Calculated properties

C substituting for Si at the (110) twin boundary in MnP-type NiSi (2.94 solute atoms per nm²) was studied in r²SCAN, where its minimum C-Ni internuclear distance equals 1.85 Å, its minimum C-Si internuclear distance equals 1.93 Å, its q_Bader(C solute) equals -1.44 e and its additional expansion perpendicular to the boundary plane vs. the clean boundary equals -0.06 Å.

interstitial C at the Σ5 (210)[001] symmetric tilt grain boundary in CsCl-type NiAl (1.36 solute atoms per nm²) was studied in r²SCAN, where its minimum C-Ni internuclear distance equals 2.03 Å, its minimum C-Al internuclear distance equals 2.12 Å, its q_Bader(C solute) equals -1.82 e and its additional expansion perpendicular to the boundary plane vs. the clean boundary equals 0.04 Å.

Carbon trapped by the aluminum vacancy in AlNi3 (Pm-3m) (C next to 6 Ni) was studied in r²SCAN (remark: run without spin, though r2SCAN would give the crystal moments), where its shortest carbon-nickel distance equals 1.82 Å, its separation between C and the nearest non-vacant Ni site of the ideal lattice equals 1.71 Å and its d(C–nearest vacant Al site) equals 3.0 Å.